{"compound": "tetragonal Sc2HfLi", "space_group": "P4/mmm, No. 123", "method": "MACE-MPA-0 (machine-learned potential)", "volume per atom [Å³ per atom]": 22.6}